DFT results

transition-state theory on PBEsol with r2SCAN+rVV10's prefactor predicts that the isolated Mn adatom on Al(111) at an A step (square microfacet) (remark: the same calculation in r2SCAN+rVV10 missed its lab check on barriers; the adatom is metastable, as it's lower once it enters or rearranges the surface; the prefactor is assumed, and may be tenfold off) has an exchange-mediated step-descent rate per path, 25 °C of 1e+11 s⁻¹. transition-state theory on RPBE with PBEsol's prefactor gives a single Ni adatom at a close-packed step on the Nb(110) surface (remark: the same calculation in r2SCAN+rVV10 missed its lab check on barriers; the slab's magnetism may be an artefact; the prefactor is assumed, and may be tenfold off) an exchange-mediated step-descent rate per path, 25 °C of 62 s⁻¹, an exchange-mediated step-descent rate per path, 100 °C of 7800 s⁻¹, an exchange-mediated step-descent rate per path, 250 °C of 1.9e+06 s⁻¹ and an exchange-mediated step-descent rate per path, 400 °C of 4.1e+07 s⁻¹.